gaseous IrOBr4, name: tetrabromooxoiridium by ωB97M-V//ωB97X-D3(BJ) => energy of the optimised anion relative to the vertically formed anion -0.67 eV
gaseous W(PF3)2, name: bis(trifluorophosphine)tungsten by ωB97M-V//ωB97X-D3(BJ) (remark: spin-contaminated) => energy of the optimised anion relative to the vertically formed anion -0.20 eV
gaseous TaH2Cl, name: chlorodihydridotantalum by ωB97M-V//ωB97X-D3(BJ) (remark: a ground state's spin is unsure) => energy of the optimised anion relative to the vertically formed anion -0.13 eV
gaseous Mo(EtCp)2H, name: bis(ethylcyclopentadienyl)hydridomolybdenum by ωB97M-V//ωB97X-D3(BJ) => energy of the optimised anion relative to the vertically formed anion -0.04 eV
gaseous MoF5(NHtBu), name: (tert-butylamido)pentafluoromolybdenum by ωB97M-V//ωB97X-D3(BJ) => energy of the optimised anion relative to the vertically formed anion -0.61 eV
gaseous MoCl(CO)4, name: tetracarbonylchloromolybdenum by ωB97M-V//ωB97X-D3(BJ) => energy of the optimised anion relative to the vertically formed anion -0.33 eV
gaseous AgF2, name: silver difluoride by ωB97M-V//ωB97X-D3(BJ) => energy of the optimised anion relative to the vertically formed anion -0.24 eV
gaseous GeCl(NMe2)2, name: chlorobis(dimethylamido)germanium by ωB97M-V//ωB97X-D3(BJ) => energy of the optimised anion relative to the vertically formed anion -0.78 eV
gaseous SnCl3(OiPr), name: trichloro(isopropoxo)tin by ωB97M-V//ωB97X-D3(BJ) => energy of the optimised anion relative to the vertically formed anion -1.38 eV
gaseous Pt(CO)2(OH2), name: aquadicarbonylplatinum by ωB97M-V//ωB97X-D3(BJ) => energy change of the anion on relaxation from the neutral geometry (anion consists of weakly bound fragments) -0.95 eV
gaseous ZnCl2(C2H4), name: dichloro(ethylene)zinc by ωB97M-V//ωB97X-D3(BJ) => energy of the optimised anion relative to the vertically formed anion -1.02 eV
gaseous MnH(CO)2, name: dicarbonylhydridomanganese by ωB97M-V//ωB97X-D3(BJ) (remark: a ground state's spin is unsure; spin-contaminated) => energy of the optimised anion relative to the vertically formed anion -0.37 eV
gaseous MoCpCl(CO), name: carbonylchloro(cyclopentadienyl)molybdenum by ωB97M-V//ωB97X-D3(BJ) => energy of the optimised anion relative to the vertically formed anion -0.25 eV
gaseous MoS2, name: molybdenum disulfide by ωB97M-V//ωB97X-D3(BJ) => energy of the optimised anion relative to the vertically formed anion -0.36 eV
gaseous Mo(O2CH)2, name: bis(formato)molybdenum by ωB97M-V//ωB97X-D3(BJ) (remark: a ground state's spin is unsure) => E(anion, rearranged minimum) − E(anion, neutral geometry) -0.11 eV
gaseous MoCpH(CO), name: carbonyl(cyclopentadienyl)hydridomolybdenum by ωB97M-V//ωB97X-D3(BJ) (remark: a ground state's spin is unsure) => energy of the optimised anion relative to the vertically formed anion -0.31 eV
gaseous Zr(MeCp)2Me, name: methylbis(methylcyclopentadienyl)zirconium by ωB97M-V//ωB97X-D3(BJ) (remark: a ground state's spin is unsure) => energy of the optimised anion relative to the vertically formed anion -0.06 eV
gaseous NI, name: nitrogen monoiodide by ωB97M-V//ωB97X-D3(BJ) => energy change of the anion on relaxation from the neutral geometry (anion consists of weakly bound fragments) -0.42 eV
gaseous ZrCpBr2, name: dibromo(cyclopentadienyl)zirconium by ωB97M-V//ωB97X-D3(BJ) (remark: a ground state's spin is unsure; spin-contaminated) => energy of the optimised anion relative to the vertically formed anion -0.24 eV
gaseous NbCl5(AsH3), name: (arsine)pentachloroniobium by ωB97M-V//ωB97X-D3(BJ) => energy of the optimised anion relative to the vertically formed anion -0.39 eV
gaseous CrOCl2, name: dichlorooxochromium by ωB97M-V//ωB97X-D3(BJ) => energy of the optimised anion relative to the vertically formed anion -0.45 eV
gaseous NHBr, name: bromohydridonitrogen by ωB97M-V//ωB97X-D3(BJ) => energy change of the anion on relaxation from the neutral geometry (anion consists of weakly bound fragments) -0.29 eV
gaseous Ir(O2CH)2, name: bis(formato)iridium by ωB97M-V//ωB97X-D3(BJ) (remark: a ground state's spin is unsure) => energy of the optimised anion relative to the vertically formed anion -0.12 eV
gaseous PtMe, name: methylplatinum by ωB97M-V//ωB97X-D3(BJ) => energy of the optimised anion relative to the vertically formed anion -0.01 eV